First-principles data

Q: What does r2SCAN+rVV10 give for ThBi (Pm-3m)?
A: The Th–Bi nearest-neighbor distance is 3.41 Å.